DFT results

O vacancy with added H and F near the interface of monoclinic HfO2(001) on amorphous SiO2, defect depth 0.7 Å from interface 1, host m-HfO₂ by DFT (r2SCAN) (remark: one site in one model; not checked against measurements) => energy to remove the bound H and F as free atoms at constant charge +2 8.40 eV, energy to remove the bound H and F as free atoms at constant charge +1 7.23 eV, energy to remove the bound H and F as free atoms at constant charge 0 9.74 eV, binding energy (positive if bound) relative to a free H atom and a free F atom (Fermi level at the VBM of monoclinic HfO2) 8.40 eV, binding energy (positive if bound) relative to a free H atom and a free F atom (Fermi level at mid-gap of monoclinic HfO2) 8.40 eV, binding energy (positive if bound) relative to a free H atom and a free F atom (Fermi level at the CBM of monoclinic HfO2) 9.74 eV
O vacancy with added H and F near the interface of amorphous SiO₂ on amorphous InGaZnO₄, 2.2 Å into the a-InGaZnO₄ from interface 1 by DFT (r2SCAN) (remark: one site in one model; a lower structure may be missing; not checked against measurements) => energy to remove the bound H and F as free atoms at constant charge +2 8.53 eV, ΔEb (positive if bound) vs. free H and F atoms, EF = Ev of amorphous InGaZnO₄ 8.53 eV, binding energy of one H and one F atom with respect to free atoms, positive for bound, Fermi level at the middle of the amorphous InGaZnO₄ band gap 8.53 eV, H+F co-passivation binding energy relative to one free atom of each (positive if bound), EF = E_VBM + Eg of amorphous InGaZnO₄ 8.53 eV
O vacancy with added H and F near the interface of orthorhombic Hf0.5Zr0.5O2(100) on amorphous SiO2, within orthorhombic-phase Hf₀.₅Zr₀.₅O₂ at a distance of 0.7 Å from interface 1 by hybrid DFT (HSE06) (remark: one site in one model; a lower state of another sort isn't counted; not checked against measurements) => energy to remove the bound H and F as free atoms at constant charge +2 8.09 eV, binding energy (positive if bound) relative to a free H atom and a free F atom (Fermi level at the VBM of orthorhombic Hf0.5Zr0.5O2) 8.09 eV, binding energy (positive if bound) relative to a free H atom and a free F atom (Fermi level at mid-gap of orthorhombic Hf0.5Zr0.5O2) 8.09 eV